Q: What does DFT-r2SCAN give for the Heᵢ defect in ScZrRuCu (P4/nmm)?
A: The change in total magnetic moment of the cell on adding one He atom is 0.00 μ_B.

Task: estimate the r2SCAN+rVV10 result for CuInSe₂ (P2/m).
Answer: net magnetic moment μ 0.00 μB per atom

Q: What does r2SCAN+rVV10 give for SnF₄ (I4/mmm)?
A: The computed band gap E_g is 4.20 eV.

Task: estimate the DFT-r2SCAN result for the (021) face of UZr₃C₄ (Cmmm) (remark: on (021), with the saddle 0.16 eV below the gas).
Answer: kinetic barrier to dissociative adsorption of NH₃ gas with the r2SCAN meta-GGA 0.00 eV

Task: estimate the r2SCAN+rVV10 result for Rb₂GdScO₄ (P2/c).
Answer: net magnetic moment μ 0.00 μB per atom

Task: estimate the DFT-r2SCAN result for CaZn3Al2 (Cmmm).
Answer: ΔH_f -0.25 eV atom⁻¹

Q: What does DFT-HSE06 give for MnZrN₂ (Pnma)?
A: The average volume per atom is 13.4 Å^3/atom.

Task: estimate the DFT-r2SCAN result for ZnZr(PO₄)₂ (I-4m2).
Answer: computed band gap E_g 4.93 eV

Q: What does r2SCAN+D4 give for 2H-TaS₂ (remark: the magnetic order is undecided)?
A: The largest atomic magnetic moment is 0.32 μ_B, the spontaneous magnetization is 0.14 T, the spin polarization ratio at the Fermi energy (absolute value) is 53 % and the magnetic energy difference ΔE = E_other − E_FM (lowest-energy other order) is 2 meV per magnetic atom.

Q: What does r2SCAN+rVV10 give for the (102) surface of CuHgBeAlTe4 (I-4)?
A: The surface energy σ is 0.48 J/m^2.

Task: estimate the r2SCAN+rVV10 result for the (001) face of L10 PdAg.
Answer: surface energy σ 1.73 J/m^2

Task: estimate the DFT-HSE06 result for Fe2TaN3 (Cmc21).
Answer: computed direct gap E_g^dir 1.41 eV and computed SOC-corrected band gap 1.35 eV